With DFT-HSE06, we obtain for BaTa2O6 (barium metatantalate) (space group Pbam) an optical permittivity ε_opt of 4.23, a lowest zone-center optical phonon frequency of 48 cm⁻¹ and an ω_max(Γ) with LO–TO splitting of 864 cm⁻¹.
Calculations on Zn2GeSe4 (space group I-4) with r2SCAN+rVV10 yield a bulk modulus B of 48 GPa.